Simulation summary

MnNi₃O₆ (space group #146) by derived from our DFT code (r2SCAN+U) and from harmonic phonons (PBEsol) → harmonic heat capacity per volume at 298 K by PBEsol 3.29 MJ/(m³·K)
PuCo3B2 (space group P6/mmm) by derived from our DFT code (r2SCAN) and from harmonic phonons (PBEsol) → harmonic heat capacity per volume at 298 K by PBEsol 3.15 MJ/(m³·K)
WC-type TaN by derived from our DFT code (r2SCAN) and from harmonic phonons (PBEsol) → harmonic heat capacity per volume at 298 K by PBEsol 2.85 MJ/(m³·K)
LuOF (space group #166) by derived from VASP (r2SCAN) and from harmonic phonons (PBEsol) → harmonic heat capacity per volume at 298 K by PBEsol 2.76 MJ/(m³·K)
PrCoO3 (space group R-3c) by derived from VASP (r2SCAN) and from harmonic phonons (PBEsol) → harmonic heat capacity per volume at 298 K by PBEsol 3.05 MJ/(m³·K)
Cr₂NiCuO₆ (space group #146) by derived from our DFT code (r2SCAN+U) and from harmonic phonons (PBEsol) → harmonic heat capacity per volume at 298 K by PBEsol 3.38 MJ/(m³·K)
MnSnO3 (space group R3c) by derived from our DFT code (r2SCAN+U) and from harmonic phonons (PBEsol) → harmonic heat capacity per volume at 298 K by PBEsol 2.86 MJ/(m³·K)
FeLa₂NaO₆ (space group #148) by derived from our DFT code (r2SCAN+U) and from harmonic phonons (PBEsol) → harmonic heat capacity per volume at 298 K by PBEsol 2.70 MJ/(m³·K)
MnTbN₂ (space group #123) by derived from VASP (r2SCAN) and from harmonic phonons (PBEsol) → harmonic heat capacity per volume at 298 K by PBEsol 2.68 MJ/(m³·K)
Ti₂NiMgO₆ (space group #146) by derived from our DFT code (r2SCAN+U) and from harmonic phonons (PBEsol) → harmonic heat capacity per volume at 298 K by PBEsol 3.05 MJ/(m³·K)
TcTiB₄ (space group #71) by derived from VASP (r2SCAN) and from harmonic phonons (PBEsol) → harmonic heat capacity per volume at 298 K by PBEsol 3.09 MJ/(m³·K)
MoTiB₄ (space group #191) by derived from VASP (r2SCAN) and from harmonic phonons (PBEsol) → harmonic heat capacity per volume at 298 K by PBEsol 3.01 MJ/(m³·K)
CrPrSrO₄ (space group #107) by derived from VASP (r2SCAN) and from harmonic phonons (PBEsol) → harmonic heat capacity per volume at 298 K by PBEsol 2.57 MJ/(m³·K)
Ce₂LiHO₃ (space group #71) by derived from our DFT code (r2SCAN) and from harmonic phonons (PBEsol) → harmonic heat capacity per volume at 298 K by PBEsol 2.59 MJ/(m³·K)
GaNaO₂ (space group #166) by derived from our DFT code (r2SCAN) and from harmonic phonons (PBEsol) → harmonic heat capacity per volume at 298 K by PBEsol 3.26 MJ/(m³·K)
BaSmNi2O5 (space group P4/mmm) by derived from VASP (r2SCAN) and from harmonic phonons (PBEsol) → harmonic heat capacity per volume at 298 K by PBEsol 2.77 MJ/(m³·K)